Simulation summary

Crystal  Symmetry  Case  Method  Remark  Binding energy (positive if they attract) (Al_Hf(0) + Ba_Hf(0) → Al_Hf–Ba_Hf(0)) [eV]
monoclinic HfO2  P21/c  Al on Hf's site next to Ba on Hf's site  HSE06 hybrid DFT  the host may rearrange around Al_Hf–Ba_Hf(0); the host may rearrange around Ba_Hf(0)  2.05